Calculated properties

wurtzite BeO in P63mc, Nb on Be's site
functional: r²SCAN
d_min(Nb–O), q = -4: 2.08 Å
off-centre displacement of the Nb atom at charge -4: 0.62 Å

hafnon (HfSiO₄), niobium incorporated on the silicon sublattice (Nb_Si)
functional: r²SCAN
d_min(Nb–O), q = -4: 1.98 Å
off-centre displacement of the Nb atom at charge -4: 0.46 Å
d_min(Nb–O), q = -5: 2.02 Å
off-centre displacement of the Nb atom at charge -5: 0.52 Å